Within r2SCAN, Ce1 Hf1 O8 Si2 (No. 119) is found to have a modulus of rigidity (G) of 83 GPa and a Young modulus of 220 GPa.
Ni2 Sc1 Y2 (No. 148) was studied in r2SCAN, where its modulus of rigidity (G) equals 9 GPa and its Young modulus equals 26 GPa.
Nb1 Ni2 Te2 (No. 62) was studied in r2SCAN+rVV10, where its modulus of rigidity (G) equals 27 GPa and its Young modulus equals 70 GPa.
Ba4 Pd1 Pt3 Si4 (No. 146) was studied in PBEsol, where its modulus of rigidity (G) equals 28 GPa and its Young modulus equals 76 GPa.
LaY12Zr2MoO24 (R-3) was studied in r2SCAN, where its modulus of rigidity (G) equals 58 GPa and its Young modulus equals 155 GPa.
Within r2SCAN, Al4 Co2 Ga1 Zr1 (No. 139) is found to have a modulus of rigidity (G) of 98 GPa and a Young modulus of 237 GPa.
Within r2SCAN, ZnTa3S6 (P6322) is found to have a modulus of rigidity (G) of 48 GPa and a Young modulus of 122 GPa.
Be2 Ga1 Li1 Se4 (No. 82) was studied in r2SCAN, where its modulus of rigidity (G) equals 36 GPa and its Young modulus equals 90 GPa.
Within r2SCAN+rVV10, F12 Hg1 Li2 Sn2 (No. 148) is found to have a modulus of rigidity (G) of 25 GPa and a Young modulus of 65 GPa.
Within r2SCAN, Al1 Fe4 Sb1 Ti2 (No. 123) is found to have a modulus of rigidity (G) of 144 GPa and a Young modulus of 353 GPa.
Au1 C1 Nb2 (No. 164) was studied in r2SCAN, where its modulus of rigidity (G) equals 64 GPa and its Young modulus equals 172 GPa.
Ba1 Bi2 O4 (No. 12) was studied in r2SCAN+U, where its modulus of rigidity (G) equals 10 GPa and its Young modulus equals 26 GPa.
Within r2SCAN, C2 Hf2 N1 Zr1 (No. 71) is found to have a modulus of rigidity (G) of 199 GPa and a Young modulus of 472 GPa.
Within PBEsol, Ge1 Rh3 Sb3 Ti2 (No. 156) is found to have a modulus of rigidity (G) of 22 GPa and a Young modulus of 64 GPa.
C40 tantalum digermanide was studied in PBEsol, where its modulus of rigidity (G) equals 116 GPa and its Young modulus equals 283 GPa.
gamma-NaV2O5 was studied in r2SCAN, where its modulus of rigidity (G) equals 33 GPa and its Young modulus equals 84 GPa.